r2SCAN meta-GGA predicts that tetragonal Sc₆MgZr (space group P4/mmm) has a Zr NQCC (absolute value) of 6.93 MHz and a position of the highest-frequency peak in the zirconium NQR spectrum of 2.08 MHz.